Calculations on ordered Mg0.25Cd0.5Zn0.25S (P3m1) with mBJ yield a hole mass (harmonic mean over directions) of 0.742 m_e.
With PW91, we obtain for ordered Zr0.5Ti0.5O2 (P2_1) (remark: doubtful) a hole mass (harmonic mean over directions) of 2.811 m_e.
Calculations on Re3S4Cl (P-1) with PBE+D3(BJ) yield a hole mass (harmonic mean over directions) of 0.734 m_e.
With PBEsol, we obtain for natrite (Na2CO3) (+3% uniaxial strain parallel to [001]) (remark: doubtful) a hole mass (harmonic mean over directions) of 2.817 m_e.
With PW91, we obtain for Li2HfMoO6 (C2) (remark: doubtful) a hole mass (harmonic mean over directions) of 2.145 m_e.
Calculations on Si3GeO8 (R-3) (+3% biaxial strain in the (0001) plane) with rev-vdW-DF2 yield a hole mass (harmonic mean over directions) of 1.277 m_e.
With PBEsol, we obtain for AlFe3O6 (R3) a hole mass (harmonic mean over directions) of 1.045 m_e and a largest spin moment on one atom of 3.671 μB.
With PBEsol, we obtain for InGa4N5 (R3m) (-3% biaxial strain in the (0001) plane) a hole mass (harmonic mean over directions) of 0.409 m_e, an energy relative to the unstrained cell of 26.26 meV/atom and a mean in-plane stress, positive in tension of -11.92 GPa.